Simulation summary

G₀W₀@r2SCAN, with spin-orbit coupling where it matters, at 300 K run on aluminium nitride (AlN) finished: density-of-states mass of the holes by G0W0 = 1.70 mₑ